Computed values

compound	method	remark	thermodynamic threshold energy at 0 K [eV]
gas-phase ion-pair formation e⁻ + TiCp(NH2)2 → Ti(NH2)2⁺ + Cp⁻ + e⁻	ωB97M-V//ωB97X-D3(BJ)	not checked against measurements	8.76
gas-phase dissociative ionization e⁻ + HfCp2H → HfCpH + Cp⁺ + 2 e⁻	PBE0-D3(BJ)//ωB97X-D3(BJ)	not checked against measurements; a ground state's spin is unsure; a structure keeps a stray imaginary mode	13.11